Simulation summary

r2SCAN+D3(BJ)-ATM run on InN3Sc2(001) in Cmcm, 4.5 Å film finished: electron affinity χ = 2.35 eV
HSE06 run on ordered Mg0.5Hg0.5S(010) in Pmc2_1, 7.0 Å film finished: electron affinity χ = 4.12 eV
r2SCAN+rVV10 run on Ga2NP(010) in Cm, 3.5 Å film finished: electron affinity χ = 3.14 eV
HSE06 run on BiBrSe, As dopant on a Se site in a sheet, 1 in 12 (remark: doubtful) finished: electron affinity χ = 5.76 eV
HISS run on CsHNaP(11-20) in P3m1, 20.3 Å film finished: electron affinity χ = 1.61 eV
PBEsol run on LiNaTe(100) in P4/nmm, 11.2 Å film finished: electron affinity χ = 2.79 eV
HISS+SOC run on As2K2PbSn(11-20) in P3m1, 6.3 Å film finished: electron affinity χ = 2.73 eV
HSE06 run on clinopyroxene CaFeGe2O6(001), 5.2 Å film (remark: doubtful: this k-mesh is coarse for a metal) finished: electron affinity χ = 3.31 eV